Computed values

LDA gives rhombohedral CuLuO2 (R-3m) a static k value of 10.8.

r²SCAN predicts that monoclinic SrH2PbO2BrCl (Cm) has a static k value of 12.5.